Computed values

[HSE] C on Si's site with added F near the interface of nitrided SiO2 on the polar faces of 4H-SiC, 3.2 Å into the 4H-SiC from interface 1, the Si face, (0001), of 4H-SiC against nitrided SiO2 (remark: one site in one model; the passivant doesn't stay bonded at the defect; this method missed its lab check): Fermi level above the 4H-SiC VBM at which charge states +1 and 0 have equal formation energy = 0.94 eV